Sn₆NiCo₂ in P3̄m1 / DFT (PBEsol) / average DOS within approximately ±0.2 eV of the Fermi level 0.368 states/eV per atom
PbSiP₂ in R3m, at 2 GPa / PBE+D3(BJ) (remark: doubtful: the k-mesh, or the interpolation on it, may be too coarse) / lattice constant a 3.688 angstrom / lattice parameter c 24.56 angstrom / ρ 5.120 g/cm^3 / mean NN distance 2.326 angstrom / shortest Pb–neighbor distance in the first coordination shell 2.615 angstrom / largest Pb–ligand distance in the first coordination shell 2.615 angstrom
MoWSe₄, 2D form, +1% biaxial strain in its plane / DFT (PBE) / effective mass of electrons 0.40 m_0
Al₃Ni₅ in Cmmm, -3% biaxial strain in the (001) plane, other dimensions held / DFT (PBEsol) (remark: doubtful) / energy relative to the unstrained structure 29.54 meV per atom
BeZn3Te4 in P3m1, +1.8% shear strain between [1-100] and [0001] / PET-OMat-S (machine-learned potential) / min. optical phonon freq. at Γ (imag. as negative) 34.13 cm^-1
HgInGaTe4 in I-4, +2.25% biaxial strain in the (001) plane, other dimensions held / DFT (PBE) / theoretical minimum direct energy gap 0.562 eV
RuPd₄PtSi₃ in Pm / DFT (PBEsol) / mean atomic volume 14.1 Å^3/atom
WTi in P2₁/m / DFT (PBEsol) / lattice constant a 2.746 angstrom / b lattice parameter 4.463 angstrom / lattice parameter c 5.228 angstrom / ρ 12.22 g/cm^3 / mean NN distance 2.695 angstrom / conventional-cell β 100.7 deg